formula  functional  energy from the start [eV]
Si: silicon with 3 C, 1 O and 1 H added, in charge state −1, structure 8a3379  Ours   (PBEsol)  -1.50
HfO2: monoclinic HfO2 with 2 N and 1 Si added, and 1 Hf and 1 O removed, structure 8ef836  Ours   (PBEsol)  -0.80
Ge: the Ge(001) surface with 3 P and 3 H added, structure ea8946  r2SCAN meta-GGA  -0.03